{"compound": "rhombohedral Mo₇Nb", "space_group": "No. 166", "system": "Vac_Mo⁰ (site 3 of 3), 32-atom cell", "method": "r²SCAN", "avg. 1NN radial relaxation around the defect (+ outward, − inward) [Å]": -0.016, "maximum host-atom displacement [Å]": 0.070}
{"compound": "hexagonal Cu₂Nb", "space_group": "No. 191", "system": "Mo_Nb, 1 in 12", "method": "PBEsol", "remark": "doubtful", "energy of substitution [eV]": 0.9}
{"compound": "hexagonal Se₂SnTa", "space_group": "No. 194", "system": "(11-20) surface plane, 8.5 Å film", "method": "r2SCAN+SOC", "work function Φ [eV]": 4.3}
{"compound": "sodium metathioantimonite", "system": "(001)-oriented slab, about 11 Å thick, with Tl for the outermost Na", "method": "HSEsol", "electron affinity (EA) [eV]": 3.8}
{"compound": "tetragonal Cu₄MoPt₅", "space_group": "No. 123", "system": "(1 1 0) surface plane, 5.8 Å film", "method": "PBEsol", "work function Φ [eV]": 5.3}
{"compound": "monoclinic CuF₄Na₂", "space_group": "No. 14", "system": "(0 1 0) surface plane, 9.2 Å film", "method": "r²SCAN", "total magnetic moment per atom [μB/atom]": 0.1}
{"compound": "rhombohedral AgMgSrZn", "space_group": "No. 160", "system": "Ag_Mg⁰, 32-atom cell", "method": "SG4", "average DOS within approximately ±0.4 eV of the Fermi level [states/eV per atom]": 0.546}
{"compound": "triclinic CsFr₃H₄O₄", "space_group": "No. 1", "method": "LDA", "remark": "doubtful: it includes the strain energy of another functional's geometry", "E_form [eV atom⁻¹]": -1.5}
{"compound": "monoclinic CGe₁₀Si", "space_group": "No. 8", "system": "Vac_Ge⁰ (site 4 of 10), 36-atom cell", "method": "r²SCAN", "maximum host-atom displacement [Å]": 0.542}
{"compound": "cubic perovskite cesium strontium trifluoride", "system": "K_Sr, 1 in 8", "method": "r²SCAN", "a-axis length [Å]": 4.774, "mean distance between the dopant and its 6 nearest neighbours [Å]": 2.452, "volume change per atom [%]": 0.669}
{"compound": "BaAgSi", "space_group": "Immm", "system": "(100) surface, 6.7 Å film", "method": "r2SCAN+SOC", "work function Φ [eV]": 3.2}
{"compound": "hexagonal ordered Mg₂IrGe₀.₅Si₀.₅", "space_group": "No. 187", "system": "(11-20) surface plane, 6.3 Å film", "method": "r²SCAN", "work function Φ [eV]": 4.1}
{"compound": "Ag3Ga2AlS6", "space_group": "I-4", "method": "PET-OMat-S+D3(BJ) (machine-learned potential)", "volume [Å³/atom]": 21}
{"compound": "monoclinic ordered In₀.₂₅Ga₀.₇₅Te₀.₇₅S₀.₂₅", "space_group": "No. 8", "method": "PET-OMat-S+D3(BJ) (machine-learned potential)", "volume [Å³/atom]": 29}
{"compound": "orthorhombic ordered Cd₀.₂₅Hg₀.₂₅Zn₀.₅Se", "space_group": "No. 25", "system": "In_Hg, 1 in 4", "method": "MACE-MPA-0 (machine-learned potential)", "energy of substitution [eV]": -0.4}
{"compound": "rhombohedral LiSe₂V", "space_group": "No. 160", "system": "(11-20) surface plane, 6.7 Å film", "method": "LDA", "computed E_g (direct) [eV]": 0.421}